formula  space group  system  method  remark  result
UNiSb2  P4/nmm  -  r2SCAN meta-GGA  -  DOS within ~0.2 eV of E_F 0.741 states/eV per atom; spin polarisation in the vicinity of the Fermi level 43.61 %; largest on-site spin moment 2.218 Bohr magnetons
NaAgN2O4  Fdd2  (100) face, 7.7 Å film  HSE06 hybrid DFT  -  calculated E_g (direct) 3.815 eV
AuSn5P4  I4/mmm  (100) face, 7.8 Å film  HSE06 hybrid DFT  doubtful: it includes the strain energy of another functional's geometry  surface energy per unit area 0.45 J/m2
TaNbMoP3  Cm  (010) face, 4.9 Å film  AM05  -  work function φ 4.16 eV